Calculated properties

transition-state theory with Eckart tunneling on CCSD(T)//ωB97X-D3(BJ) gives the gas-phase protolysis WO2(OH)Cl + H2O → WO2(OH)2 + HCl (remark: the same calculation in ωB97M-V missed its lab check on rates; its basis overbinds saddles with such heavy atoms, so the barrier is probably too low) a log10 of the rate constant in cm³ molecule⁻¹ s⁻¹ (100 °C, high-pressure limit) of -19.6, a log10 of the rate constant in cm³ molecule⁻¹ s⁻¹ (200 °C, high-pressure limit) of -18.4, a log10 of the rate constant in cm³ molecule⁻¹ s⁻¹ (300 °C, high-pressure limit) of -17.6 and a log10 of the rate constant in cm³ molecule⁻¹ s⁻¹ (400 °C, high-pressure limit) of -16.9.

LDA on r2SCAN+rVV10 geometries gives an isolated slab with 6 metal-atom layers built from bulk P21/c ZrO<sub>2</sub> in the (111) orientation (bare, 1 Al_Zr + 1 H_i per 49 Å² cell, dopants in the second cation layer) (remark: not checked against measurements) a solution energy (taking up corundum and H2O and giving off monoclinic ZrO2) of 0.593 eV per Al and a change on doping in the vacuum-level step (face near the dopants minus far face) of 0.21 eV.

LAK ΔSCF on r2SCAN geometries gives a Ga atom (neighbours O at 1.82, 1.87, 1.95, 2.12 and 2.19 Å; nearest metal In at 3.06 Å) in amorphous InGaO_x (In/Ga = 2/1) (quenched sample no. 3, free of defects) (remark: not checked against measurements; a learned potential made the glass) a core-level Ga 2p binding-energy shift (relative to its element's mean in the defect-free film) of -0.04 eV.

r2SCAN+rVV10 gives the removal of one surface atom as AuH(g) on H/Au(100) with 23.8 H atoms nm⁻² adsorbed on the originally clean surface (1.34 nm² supercell) (remark: not checked against measurements; a rebuilt layer, which a real surface needn't reach; an upper bound) a removal energy (at the easiest site found, with any ligands taken from the surface) of 2.60 eV.

DFT-HSE06 predicts that a defect pair of C replacing O and Ti replacing Hf in polar orthorhombic HfO<sub>2</sub> (Pca2<sub>1</sub>, #29) (charge +1, spin 1/2, on the O site with 3 Hf at a mean 2.10 Å, about C1 symmetry, nucleus: Ti with 6 O at 1.92 to 2.20 Å and 1 C at 1.94 Å, part of the defect, 1.94 Å from the atom with the most spin) (remark: this charge is never the stable one; the electron may be partly the host's own) has a net spin on the atom (in its Voronoi cell) of 0.116 electrons, a net s spin on the atom (in its PAW sphere) of 0.001 electrons, a net p spin on the atom (in its PAW sphere) of 0.006 electrons and a net d spin on the atom (in its PAW sphere) of 0.105 electrons.

rev-vdW-DF2 gives Si<sub>3</sub>H<sub>8</sub>* dissociation to SiH<sub>3</sub>SiH<sub>2</sub>SiH<sub>2</sub>* + H* over F-precovered (15.4 nm⁻²), Si-terminated C54-TiSi<sub>2</sub>(111) (supercell area of 1.36 nm²) (remark: this method missed its lab check on clean surfaces' barriers; the surface itself rearranges; the layer rearranges into a lower form than its reference; an adsorbed state may be short-lived; it may split as it lands; the layer has a lower arrangement that the search missed; counts from the reactant's rearranged layer; may include a further rebuilding of the surface) an activation barrier from the adsorbed reactant of 1.43 eV.

r2SCAN+rVV10 predicts that the band of the Si-O stretch of O bonded to Hf and Si (mixed with the C-C stretch of CH3 bonded to C; the higher in wavenumber of 2 such; 2 modes per cell) at the reacting site after the step O-H* + (O)2Hf(NEtMe)2* → (O)3Hf(NEtMe)* + HNEtMe (earlier: Hf(NEtMe)4 binds at O-H and loses NEtMe as HNEtMe, then the grafted group loses NEtMe as HNEtMe to another O-H) on amorphous SiO<sub>2</sub> slab bearing 4.1 OH per square nanometer of surface (1.5 nm² surface cell) (remark: such values missed their lab check in r2SCAN+rVV10; one small patch, and a learned potential made the glass; the product may have lower forms) has a harmonic wavenumber of the band's lowest mode of 1076 cm-1 and a harmonic wavenumber of the band's highest mode of 1085 cm-1.

HSE06 on r2SCAN geometries gives an In atom (with a share of the trapped electrons; neighbours O at 2.20, 2.28, 2.29 and 2.31 Å; nearest metal Zn at 2.73 Å; 1.7 Å from the defect) at an O vacancy with one H 3.4 Å away (charge -1; as H on metal; the missing O was bonded to 3 In and 1 Zn; the metals nearest to the vacant site are In at 1.7 Å, Zn at 2.0 Å, Zn at 2.2 Å, Zn at 2.7 Å and Zn at 3.0 Å) in amorphous InZnO_x (In/Zn = 1/3) (remark: such values missed their lab check, which had only other elements; a learned potential made the glass; it may ionize in a larger cell; metals trap two of the electrons, and in HSE06 such forms are almost never as stable as charge +1) a quadrupole coupling C_Q of ¹¹⁵In of -219 MHz and a field-gradient asymmetry η of 0.53.

r2SCAN ΔSCF on r2SCAN+rVV10 geometries gives a surface Ti atom (bonded to 5 O, and to S of the adsorbate; 0.7 Å below the adsorbate-free surface's top heavy atom) beside intact adsorbed EtSH on bare (101) surface of anatase TiO<sub>2</sub> (surface coverage 0.86 nm⁻²) (remark: its lab check passed, but had no case like this; its calibration, in a metal, may not carry over; less sure for a transition metal in a compound) a core-level Ti 2p3/2 binding energy (from the vacuum level of the adsorbate-free surface, calibrated to one measured line) of 463.28 eV.

HSE06-D3(BJ)//r2SCAN+rVV10 gives the etch step (*NH)(*O)Si(OH)2 + H2O(g) → (*NH)Si(OH)3 + *OH (H2O breaking the Si-O back bond; once the site has reacted with 1 H2O) on amorphous Si<sub>2</sub>N<sub>2</sub>O surface with 1.7 NH<sub>2</sub>/nm², 3.4 OH/nm² and 3.4 NH/nm² (reacting Si initially has nearest neighbors O at 1.62, 1.63 and 1.66 Å and N at 1.71 Å and loses its bond to the one at 1.66 Å, 1.18 nm² cell) (remark: its edge-sharing tetrahedra may be unusually reactive; one patch of a glass that a learned potential made; one site of one small amorphous model; the surface is metastable, as it has a lower form) a theoretical gap of the thin slab with its surface states (with the products adsorbed) of 5.04 eV.

harmonic transition-state theory on rev-vdW-DF2 gives SiClN(CH<sub>3</sub>)<sub>2</sub>* dissociation to SiN(CH<sub>3</sub>)<sub>2</sub>* + Cl* on Si-terminated RhSi(011), a MnP-type structure indexed with b < a < c (remark: this method missed its lab check on barriers) a log10 of the forward rate constant in s⁻¹ (200 °C) of 6.5, a log10 of the forward rate constant in s⁻¹ (300 °C) of 7.6, a log10 of the forward rate constant in s⁻¹ (400 °C) of 8.4 and a log10 of the backward rate constant in s⁻¹ (300 °C, per site at unit coverages) of 9.9.

DFT-PBEsol predicts that Sb randomly substituted for Cu in Cu (Fm-3m, #225) (12.0 defects per 100 lattice sites) (remark: the lattice partly rebuilt itself on relaxing; a cell changed shape, which a film might not allow) has a density of 9.16 g/cm³ and a volume change from the perfect crystal with as many sites (uncertain by 0.5 points or more) of 13.6 %.

r2SCAN+rVV10 predicts that the reaction H* + H* → H2(g) (recombinative desorption) at two top atoms that face each other across a trough (In-H and P-H) on otherwise bare InP(110) (1.47 nm² supercell) (remark: not checked against measurements) has a reaction energy (to the separated products) of -0.06 eV, a reaction energy (to the adsorbed products, before desorption) of -0.16 eV and a desorption energy of the gaseous product of 0.10 eV.

PBEsol ΔSCF on r2SCAN+rVV10 geometries predicts that a surface Zr atom (bonded to 6 O; 1.4 Å below the adsorbate-free surface's top heavy atom) beside intact adsorbed NH3 on hydroxylated monoclinic ZrO<sub>2</sub>(-111) surface (4.5 bridging OH/nm²) (surface coverage 0.75 nm⁻²) (remark: its lab check passed, but had no case like this; a bond of the surface opens; less sure for a transition metal in a compound) has a core-level Zr 3d5/2 binding-energy shift (relative to the substrate's own line) of 0.34 eV.

HSE06 on r2SCAN geometries gives an O atom (bonded to 1 In and 2 Ga; 2.73 Å from the defect) at an O vacancy holding one H (charge -1; as H on metal; the missing O was bonded to 3 Ga; nearest metals Ga at 1.8 Å, Ga at 1.8 Å, Ga at 2.0 Å, Ga at 3.3 Å and Ga at 3.6 Å) in amorphous InGaO_x (In/Ga = 1/5) (remark: such values missed their lab check; a learned potential made the glass; metals trap two of the electrons, and in HSE06 such forms are almost never as stable as charge +1) a quadrupole coupling C_Q of ¹⁷O of 4.89 MHz.

DFT-r2SCAN gives the F-N pair (F off-centre on a vacant Ru site and interstitial N) in Ru (P63/mmc) (96-site supercell, 2.42 Å apart, sharing no host neighbours, F beside 3 Ru, N beside 5 Ru) a shortest N-Ru distance of 1.98 Å.

r2SCAN+rVV10 gives a ferroelectric o-phase (Pca21) Hf<sub>0.5</sub>Zr<sub>0.5</sub>O<sub>2</sub> (001) layer between two grounded O-terminated IrO<sub>2</sub> (100) contacts (10 cation planes thick, ordered alloy, rutile IrO2 strained to fit the film, abrupt single-domain model, polarization counted from cubic fluorite) (remark: not checked against measurements; the film became distorted at an interface) an out-of-plane zero-field polarization of the structure in the film's middle (counted from cubic fluorite) of 37.1 μC/cm², an electric displacement field in the film's middle of 32.9 μC/cm², an out-of-plane strain in the film's middle (relative to the bulk at the same in-plane lattice) of 0.4 % and a mean out-of-plane polar cation-anion offset in the bulk of 0.29 Å.

harmonic transition-state theory on RPBE//rev-vdW-DF2 predicts that the bond-breaking step MoO<sub>2</sub>F<sub>2</sub>* → MoOF<sub>2</sub>* + O* on fluorine-precovered molybdenum (110), 10.7 F nm⁻² (supercell area of 1.12 nm²) (remark: the layer has a lower arrangement that the search missed; the layer rearranges into a higher form than its reference, and a lower one may exist; only an estimate, as no saddle converged; may be too fast, as any rise to the separated fragments isn't counted) has a log10 of the reaction probability per collision from the gas (300 °C, if the layer doesn't block it) of 0.0.

rev-vdW-DF2 predicts that Si<sub>3</sub>H<sub>8</sub>(ad) → SiH<sub>3</sub>SiHSiH<sub>3</sub>(ad) + H(ad) on Co/Si-terminated CoSi(100) precovered with CH<sub>2</sub>CHCH<sub>2</sub> at 3.4 × 10¹⁴ cm⁻² (supercell area of 1.17 nm²) (remark: the layer rearranges into a higher form than its reference, and a lower one may exist) has a Si-H distance in the transition state (breaking bond) of 2.52 Å, a magnitude of the transition state's imaginary frequency (rigid slab) of 486 cm-1, a net Bader charge on the adsorbate in the transition state of -0.14 e and a zero-point correction to the forward barrier of -0.06 eV.

PBEsol ΔSCF on r2SCAN geometries predicts that an Al atom (bonded to 4 O at 1.83 to 2.01 Å and 2 Mo at 2.80 to 3.14 Å; 2.4 Å into the amorphous Al2O3 from the electrode's outer plane) in a stack of amorphous Al2O3 between Mo(110) electrodes (remark: atoms' shifts narrowly missed their lab check; one small model of the interface; the stack has a lower, rebuilt form; the oxide's binding energies are probably too high) has a core-level Al 2p binding energy (from the Fermi level, calibrated to one measured line) of 74.22 eV.

DFT-r2SCAN gives CaO (Fm-3m, #225) (under [110] uniaxial tensile stress) a distance between the Ca-O neighbours that the load stretches most (at 12.5% tensile strain) of 2.533 Å and a distance between the Ca-O neighbours that the load stretches most (at 15% tensile strain) of 2.565 Å.

HSE06 on r2SCAN geometries gives an O atom (bonded to 1 In and 2 Ga; 3.19 Å from the defect) at an O vacancy (charge +2; the missing O was bonded to 1 In and 2 Ga; nearest metals In at 2.2 Å, Ga at 2.4 Å, Ga at 2.8 Å, Ga at 2.9 Å and Zn at 3.0 Å) in a-In–Ga–Zn–O with cation ratio In:Ga:Zn = 1:3:2 (remark: such values missed their lab check; a learned potential made the glass) a quadrupole coupling C_Q of ¹⁷O of 4.18 MHz.

HSE06 on r2SCAN+rVV10 geometries gives strontium and tin co-doped zinc blende GaN, 12.5 at.% Sr and 12.5 at.% Sn on the cation sublattice (relaxed lattice parameters and positions (zero stress), one Ga<sub>36</sub>Sr<sub>6</sub>Sn<sub>6</sub>N<sub>48</sub> SQS, no configurational averaging) (remark: not checked against measurements) an energy relative to the wurtzite phase of 23.6 meV per formula unit.

DD-PBE0 on HSE06 geometries predicts that a defect pair of C replacing O and Zn replacing Al in α-Al<sub>2</sub>O<sub>3</sub> (charge -1, spin 1, about C1 symmetry, nucleus: Al with 5 O at 1.87 to 2.01 Å and 1 C at 1.91 Å, 1.91 Å from the atom with the most spin) (remark: the isotropic part lacks core polarization) has an isotropic ²⁷Al hyperfine coupling a of -26.0 MHz and an axial ²⁷Al hyperfine coupling b (A∥ = a + 2b) of 1.31 MHz.